First-principles data

With r2SCAN, we obtain for thorium digermanide (space group Cmmm) a bulk elastic modulus of 95 GPa.

Calculations on Fe$_{3}$Co$_{4}$ (space group I4/mmm) with r2SCAN yield a shear modulus of 122 GPa and a tensile modulus of 306 GPa.

Calculations on a (221)-oriented L12 Pt$_{3}$Sn surface (space group Pm$\bar{3}$m) with r2SCAN+rVV10 yield an electron work function of 4.93 eV.

Calculations on Rb$_{3}$NbSe$_{4}$ (space group Pnma) with r2SCAN+rVV10 yield an enthalpy of formation of -1.34 eV atom⁻¹.

Calculations on a (110)-oriented beta-NiZn surface (space group Pm$\bar{3}$m) with r2SCAN yield an E$_{surf}$ of 1.67 J m-2.

Calculations on LaIr$_{2}$B$_{2}$C (space group I4/mmm) with PBEsol yield an enthalpy of formation of -0.57 eV atom⁻¹.

With r2SCAN+rVV10, we obtain for the (112) surface of Pr2MgSb4 (space group P-4m2) an E$_{surf}$ of 0.85 J m-2.

With r2SCAN+rVV10, against HSE06's band edges, we obtain for H at an interstitial site (H$_{i}$) in Ca$_{5}$Al$_{2}$Sb$_{6}$ (space group Pbam) a min(E$_{T}$ − E$_{V}$, E$_{C}$ − E$_{T}$) for the deepest defect level of 0.13 eV, a donor level below the CBM of 0.50 eV, an acceptor level above the VBM of 0.13 eV and a formation energy of H_i⁺ at the VBM of 1.35 eV.